First-principles data

Q: What does PBE+U give for orthorhombic Na2Li2MnO4 [Cmcm, #63]?
A: The net magnetic moment μ is 0.33 μB per atom.

Task: estimate the GGA-PBE result for orthorhombic TaNbBi2 [Imm2, #44].
Answer: volume 23.2 Å^3/atom

Q: What does GGA-PBE give for Fe5Co4Mn [P4/mmm]?
A: The volume is 11.4 Å^3/atom.

Task: estimate the r2SCAN+D3(BJ) result for tetragonal SiGe2N4 [I-42d, #122] (under biaxial strain of -1% in the (001) plane).
Answer: theoretical minimum direct energy gap 3.421 eV